DFT results

Q: What does r²SCAN+U shifted to the HSE06 gap give for Cu2Fe3Nb(PO4)6 in P1?
A: The onset of direct absorption at 1 per μm is 3.08 eV, the calculated onset above band gap is 0.13 eV, the onset of direct absorption at 10 per μm is 3.86 eV, the direct absorption at 589 nm is 0.00 per μm and the efficiency of an ideal solar cell 0.5 μm thick by direct absorption is 3.3 %.

Task: estimate the r2SCAN meta-GGA result for In2AlCrSe6 in C2/c.
Answer: electron density of states mass 1.9 m_e, effective density of conduction states at 300 K 6.7e+19 per cm³, distance to the next conduction band of its spin 0.16 eV, hole mass 0.90 m_e, hole density of states mass 1.3 m_e and effective density of valence states at 300 K 3.9e+19 per cm³